K₂CuIrH₆ (space group P3̄m1, No. 164), -0.5% biaxial strain parallel to (0001) by HSE06 -> theoretical band gap 3.25 eV
WSi3C4 (space group Amm2), -4.5% biaxial strain in the (001) plane by MGGAC -> theoretical band gap 0.00 eV
NbVW (space group I4mm) by r²SCAN -> theoretical band gap 0.00 eV
Ta₃Ru₄Cu (space group Pmmm, No. 47), uniaxially strained by +4.5% along [001], zero transverse strain by HISS+SOC -> theoretical band gap 0.00 eV